Simulation summary

Q: What does DFT-PBEsol give for a two-dimensional (2D) nanosheet of Sn$_4$S$_4$TeSe$_3$ (remark: doubtful: the cell and its end members may not have kept one structure)?
A: The mixing enthalpy ΔH$_{mix}$ with respect to SnSSe and SnSTe in the same 2D structure is 2.341 meV/atom.

Task: estimate the DFT-PBEsol result for a two-dimensional (2D) nanosheet of Sn$_4$S$_4$Te$_3$Se (remark: doubtful: the cell and its end members may not have kept one structure).
Answer: mixing enthalpy ΔH$_{mix}$ with respect to SnSSe and SnSTe in the same 2D structure 5.445 meV/atom